Calculated properties

cesium sodium lanthanum chloride (space group P4/mmm, no. 123), at a pressure of 6 GPa / r²SCAN / computed band gap 4.28 eV
ZnSnAl4O8 (space group C2/m), +1.5% biaxial strain in the (001) plane / PBEsol / computed band gap 0.36 eV
HfSiO4 (space group F-43m), -2.4% biaxial strain in the (001) plane / GW (G0W0 from PBE) / computed band gap 6.99 eV; vs measured: unstrained HfSiO4 (amorphous): band gap = 6.0 eV
Ti3Ni3Al2 intermetallic (space group Pm, no. 6), -1% isotropic strain within the (001) plane / LDA / computed band gap 0.00 eV
Sn3Ge5Si4 (space group P3m1, no. 156) / HSE06 / computed band gap 0.00 eV
Si2N2O (space group Cmc21), -0.5% biaxial strain in the (001) plane / PBE / computed band gap 5.00 eV
Sr3FeWO7 (space group I4mm) / TPSS / computed band gap 0.00 eV
InAlSbAs (space group Pmm2, no. 25) / PBEsol / computed band gap 0.18 eV